DFT results

compound	symmetry	functional	result
MoAl5	R-3c	r²SCAN	λ_dip (reflectance) 520 nm; R at the reflectance dip 52 %
CrNbO4	C2/m	r2SCAN+U	Cr 3d PDOS per atom integrated over occupied states 4.0; normalized first moment of the occupied Cr 3d projected density of states about the VBM -2.40 eV; Nb 4d PDOS per atom integrated over occupied states 2.5; normalized first moment of the occupied Nb 4d projected density of states about the VBM -4.73 eV; O 2p PDOS per atom integrated over occupied states 4.9; normalized first moment of the occupied O 2p projected density of states about the VBM -3.65 eV